Simulation summary

With vdW-DF-cx, we obtain for cubic Ti4IrRh3As4 (P-43m, cubic) (remark: doubtful: it includes the strain energy of another functional's geometry) an E_f of -0.83 eV per atom.

With HSE06, we obtain for tetragonal Ta4MoIr3 (I4/mmm, tetragonal) (remark: doubtful: it includes the strain energy of another functional's geometry) an E_f of -0.46 eV per atom.

With rMS-RPBEl, we obtain for orthorhombic Hf3TiRu2 (Amm2, orthorhombic) (remark: doubtful: it includes the strain energy of another functional's geometry) an E_f of -0.48 eV per atom.

With PET-OMat-S (machine-learned potential), we obtain for hexagonal ScTiNi (P-62m, hexagonal) an E_f of -0.32 eV per atom.